- MgAu2SiTe4 in I-42m, No. 121: OFR2 formation energy -0.21 eV/atom
- CuGa5O8 in F-43m: DFT-LDA magnetic moment 0.01 μB/atom
- Hf2CuC in P6_3/mmc, No. 194: DFT (PBEsol) bulk modulus 153 GPa
- Ti2PtS4Se2 in P3m1, No. 156: DFT-LDA density of states within about 0.2 eV of the Fermi level 0.230 states/eV per atom
- CsCaCO3F in P-6m2, No. 187: DFT-LDA calculated smallest direct gap 4.140 eV
- AuInSn in Ima2, No. 46: hybrid DFT (HSE06) formation energy -0.10 eV/atom
- BaPt2 in Fd-3m, No. 227: DFT (PBEsol) formation energy -0.77 eV/atom
- Ca6SnO8 in Fm-3m, No. 225, in the Cd6SnO8 lattice: DFT (r2SCAN) calculated smallest direct gap 4.083 eV